Calculated properties

decomposition of surface-bound HCOOH to surface-bound CHOH and O on Ru(0001) with 2.0 coadsorbed CH2CHCHCH2 per nm², 1.02 nm² of surface per periodic cell by harmonic transition-state theory on optB88-vdW//rev-vdW-DF2 (remark: the same calculation in rev-vdW-DF2 missed its lab check on clean surfaces' barriers; an adsorbed state may be short-lived) → log10 of the reverse rate coefficient in s⁻¹ per surface site at 300 °C, for unit coverages of the reacting species 3.1
hydroxyl-terminated α-Al2O3(0001) at a bridging OH coverage of 15.3 nm⁻², C atom (in CH3Ga; bonded to 3 H and Ga) of the adsorbed product of the step O-H* + O-GaMe2* → (O)2GaMe* + CH4 (earlier: GaMe3 binds at O-H and loses Me as CH4), θ = 0.73 nm⁻² by r²SCAN on r²SCAN+rVV10 geometries (remark: the product may have lower forms) → Bader atomic charge q(C) in the electronic ground state -0.39 e, Bader charge on C in the core-hole state, including the charge of the hole -1.20 e, change in adsorbate Bader electron population from the ground state to the core-hole state (overestimates electron transfer) 0.20
O diffusion along the coincidence interface of Ir(111) with β-Si3N4(0001), lattices matched 25:3 by surface cells, in-plane rotation 30°, Si3N4 lattice strained to fit by 3.2% and 3.2% by DFT-PBEsol (remark: the same calculation in r2SCAN missed its lab check; an idealized interface; metastable, as the host can rebuild around the defect; some host atoms leave their sites in the lowest form) → excess energy of O on an interstitial site over the most favorable O configuration there 0.02 eV
single Zr atom on free-standing ML 1T-HfSe2 with a top-bottom Se vacancy pair at the shortest possible separation by rev-vdW-DF2 on r²SCAN+rVV10 geometries (remark: not checked against measurements; the empty opening is metastable; assumes that the spin changes freely) → penetration barrier through the sheet from the landing site 1.13 eV, penetration barrier through the sheet from the most stable site 1.10 eV
amorphous In-Ga-Zn oxide (In:Ga:Zn = 5:1:6), interstitial H (charge 0; as H on metal; nearest metals Zn at 1.7 Å, Zn at 1.7 Å, In at 3.0 Å, Ga at 3.3 Å and Zn at 3.7 Å) by hybrid DFT (HSE06) (remark: not checked against measurements; a learned potential made the glass; the structure isn't a minimum in HSE06) → energy relative to the average of the two neighboring charge states, positive if this configuration is never stable, with only the hydride counted at -1 2.15 eV
hexagonal boron nitride, complex of N-site C and interstitial H, approximately trigonal (C_3v) centre, charge q = -1, spin state S = 1/2, lattice constants from experiment by DD-PBE0 on HSE06 geometries (remark: this charge is never the stable one) → spin population summed over all B atoms 0.65 electrons, spin population summed over all C atoms 0.08 electrons, spin population summed over all H atoms 0.19 electrons, spin population summed over all N atoms 0.09 electrons
H-terminated Ge(100)-(2×1) (one H per dimer atom), etch step (*Ge)2(*GeH)Ge(OH) + H2O(g) + H2O(g) → (*Ge)2Ge(OH)2 + *GeH2 + H2O(g) (H2O breaking the Ge-Ge dimer bond, with a second H2O as the proton's relay), computational cell spanning 1.28 nm² in the surface plane by r²SCAN+rVV10 (remark: its k-points omit Γ, so the gap may be too wide) → HOMO level of the slab before the etch step (E_vac = 0) -4.93 eV, lowest unoccupied level of the slab relative to the vacuum level before reaction -3.54 eV, E_HOMO − E_vac of the slab (after the step, any gaseous product desorbed) -4.95 eV, lowest unoccupied energy level of the slab relative to vacuum after the reaction step and removal of any gaseous product -3.50 eV
a-HfO2 with F coverage of 6.7 nm⁻², surface Hf atom (bonded to 3 O and 3 F, and to O of the adsorbate; 2.7 Å below the adsorbate-free surface's top heavy atom) beside intact adsorbed acetic acid, θ = 0.84 nm⁻² by r²SCAN ΔSCF on r²SCAN+rVV10 geometries (remark: its lab check passed, but had no case like this; one small patch, and a learned potential made the glass; the surface is metastable, as it has a lower form; its calibration, in a metal, may not carry over; at best metastable, as a reacted form is lower; a bond of the surface opens; less sure for a transition metal in a compound) → Hf 4f7/2 BE (vs. E_vac of the adsorbate-free surface, one-point calibration to experiment) 22.57 eV
Ga-site-doped GaAs (F-43m) with 6.9×10²⁰ B atoms per cm³ (3.12% of that sublattice), periodically doped with neutral impurities, r2SCAN cell parameters from before doping, excluding SOC by HSE06 on r²SCAN geometries (remark: not checked against measurements) → position of the L conduction-band minimum relative to Ec before doping 0.411 eV, doping-induced change in the conduction valley offset EL − Ec 0.052 eV
rhombohedral LAO, Al-site Co, ground-state structure at each charge state q by DD-r²SCAN (remark: rough, as the host's stress is far from linear; not checked against measurements) → pressure dependence of the (0/-1) level above EV, d(ET − EV)/dP 52 meV/GPa, pressure coefficient of the energy separation from the (0/-1) level up to the CBM -61 meV/GPa
cubic gallium(III) phosphide, Ga-site Au, charge -1, spin 1/2, about Cs symmetry, nucleus: Ga with 4 P at 2.35 to 2.38 Å, 5.87 Å from the atom with the most spin, mean of 2 alike by hybrid DFT (HSE06) → site spin magnetisation (Voronoi-cell integration) 0.018 electrons, PAW-sphere s spin population of the atom 0.002 electrons, net p-electron spin within the atom's projector augmented-wave sphere 0.010 electrons, integrated d spin density inside the atomic PAW sphere 0.006 electrons
Rh(CH2CHCH2)3 + CH3CH2OH → Rh(CH2CHCH2)2(CH3CH2O) + CH3CHCH2 (gas-phase protonolysis) by PBE0-D3(BJ)//ωB97X-D3(BJ) (remark: the same calculation in ωB97M-V missed its lab check on activation energies; the saddle lies below the separated products) → activation enthalpy ΔH‡ at 298 K for the singlet pathway from isolated reactants 42.4 kJ mol⁻¹
Pca2_1 ZrO2 (111) slab in vacuum (6 cation layers), P ∥ c, 1 OH⁻ (positive face) and 1 H⁺ (negative face) per 46 Å² cell, with 2 La in place of Zr and 1 missing O, dopants in the −P face's outermost cation layer by r²SCAN+rVV10 (remark: not checked against measurements; includes a lasting rearrangement of the host) → mean effective coordination number (ECoN) of La 6.4, mean La–ligand bond length 2.425 Å, average Bader charge of La 2.16 e, nearest-neighbor La–La distance 3.69 Å, shortest La–vacancy distance d(La–V_O) 3.70 Å, mean change in the vectors of bonds distant from the dopant sites 0.01 Å
OH-terminated α-cristobalite SiO2(101) with 4.9 OH nm⁻² as single silanols, reaction Ga-O-H* + GaMe3 → Ga-O-GaMe2* + CH4 (next cycle's ligand exchange; following O-H* + GaMe3 → O-GaMe2* + CH4 and then O-GaMe2* + H2O → O-GaMe(OH)* + CH4 and then O-GaMe(OH)* + H2O → O-Ga(OH)2* + CH4; the grafted Ga is bonded to one O and one OH of the surface), calculated in a cell of 1.63 square nanometers by HSE06-D3(BJ)//r²SCAN+rVV10 (remark: r2SCAN+rVV10 missed its lab check on barriers; a higher saddle may lie on the way; a lower path may exist; the starting surface has a lower form) → transition-state energy above the adsorbed reactants 1.09 eV, relative energy of the TS (separated reactants = 0) 0.16 eV, reverse activation energy relative to the adsorbed products 1.52 eV
near-interface In_Hf in an a-HfO2/a-In3GaZn2O8 stack, interface 2, 2.1 Å into amorphous HfO2, O coordination 7, Fermi energy at the top of the a-In3GaZn2O8 valence band, referenced to tetragonal In and hcp Hf by hybrid DFT (HSE06) (remark: one site in one model; a hybrid's energy for a metal is a doubtful reference; not checked against measurements) → formation energy, charge state +1 6.45 eV, formation energy, charge state 0 8.15 eV, formation energy, charge state -1 8.89 eV
the gas-phase protolysis MoCl2F2 + HF → MoClF3 + HCl by transition-state theory with Eckart tunneling on CCSD(T)//ωB97X-D3(BJ) (remark: the same calculation in ωB97M-V missed its lab check on rates; its basis overbinds saddles with such heavy atoms, so the barrier is probably too low) → log10(k∞/cm³ molecule⁻¹ s⁻¹) at 100 °C -19.7, log10(k∞/cm³ molecule⁻¹ s⁻¹) at 200 °C -18.3, log10(k∞/cm³ molecule⁻¹ s⁻¹) at 300 °C -17.3, log10(k∞/cm³ molecule⁻¹ s⁻¹) at 400 °C -16.7
amorphous InGaZnO_x (In/Ga/Zn molar ratio 2/1/2), Ga atom (bonded to 4 O at 1.85 to 1.92 Å), sample 7, generated by quenching, no defect introduced by LAK on r²SCAN geometries (remark: such values missed their lab check; a learned potential made the glass) → ⁷¹Ga QCC (C_Q) 9.1 MHz
InGaZnO4 (space group P2/m), W on In's site next to a vacancy of Zn, with its cations ordered, on the In site with 6 O neighbours at a mean 2.19 Å, net spin 1 μB at charge +2 and 0 μB at charge +1 by hybrid DFT (HSE06) (remark: such values missed their lab check) → reorganization energy in charge state +2, from the optimized geometry of charge state +1 0.86 eV, Huang–Rhys S of the final charge state +2 after a vertical transition at the geometry of charge state +1 32, effective phonon frequency ħΩ for charge state +2 in the +2/+1 configuration coordinate diagram 21 meV, reorganization energy in charge state +1, from the optimized geometry of charge state +2 1.48 eV, Huang–Rhys S of the final charge state +1 after a vertical transition at the geometry of charge state +2 44, effective phonon frequency ħΩ for charge state +1 in the +2/+1 configuration coordinate diagram 30 meV
surface dissociation step SiF2I* + * → SiFI* + F* on Si/Ti-terminated Ti5Si3(0001) by RPBE//rev-vdW-DF2 (remark: not checked against measurements; the program warned about an electronic state) → surface reaction energy ΔE, each adsorbate in its own cell -0.82 eV
amorphous In-Zn oxide (In:Zn = 2:1), In atom (bonded to 5 O; 3.66 Å from the defect) at an O vacancy holding one H (charge +1; as H on metal; the missing O was bonded to 3 In and 1 Zn; nearest metals In at 2.3 Å, In at 2.4 Å, In at 2.4 Å, Zn at 2.7 Å and In at 2.9 Å) by LAK on r²SCAN geometries (remark: such values missed their lab check, which had only other elements; a learned potential made the glass; the structure isn't a minimum in HSE06; includes a lasting rearrangement of the glass; the sign means little, as η is near 1) → C_Q (e²qQ/h) of ¹¹⁵In 96 MHz
polar orthorhombic (Pca21) Hf0.5Zr0.5O2 with Ba on 6.25% of the cation sites and Nb on 12.5% of the cation sites, stress-free, one quasi-random Hf13Zr13Nb4Ba2O64 cell, uniform polarization reversal with oxygen crossing the cation planes, through Pbcm by r²SCAN+rVV10 → mean distance moved by the anions relative to the cations 0.653 Å, average dynamical charge per anion along the switching path -2.06 e
initially bare hexagonal La2O3(0001), after replacing 0.8 O per nm² by 2 Cl each, reaction O(surface) + 2 HCl(g) → 2 Cl(surface) + H2O(g), 1.20 nm² cell by rev-vdW-DF2//r²SCAN+rVV10 (remark: not checked against measurements) → avg. reaction energy, zero to current coverage -2.32 eV
clean (111) surface of platinum, N atom (in N2; bonded to N, and to Pt of the surface) of reacted N2O (split into N2 (on Pt) and O (on Pt)), θ = 0.94 nm⁻² by RPBE ΔSCF on r²SCAN+rVV10 geometries (remark: not checked against measurements; other products may be lower) → N 1s XPS BE shift (ref. N bonded to N in N2O gas, adsorbate-free surface WF added) -2.17 eV
β-Si3N4(0001) with surface densities of 6.0 nm⁻² for NH2 and 6.0 nm⁻² for NH, band of the N-H stretch of weakly hydrogen-bonded NH bonded to two Si (one mode per cell) at the reacting site after the step N-HfCl3* + N2H4 → N-HfCl2(NHNH2)* + HCl (earlier: HfCl4 binds at N-H and loses Cl as HCl), cell covering 1.5 square nanometres by rev-vdW-DF2 (remark: such values missed their lab check in r2SCAN+rVV10; the product may have lower forms) → harmonic wavenumber 3322 cm⁻¹